First-principles data

According to rev-vdW-DF2, the splitting of the adsorbed acetylacetonate complex RhO(acac) into surface-bound Rh(acac) and O species on Rh(100) (acac: acetylacetonate) (remark: this method missed its lab check) has a transition-state energy relative to the adsorbed reactant of 0.56 eV.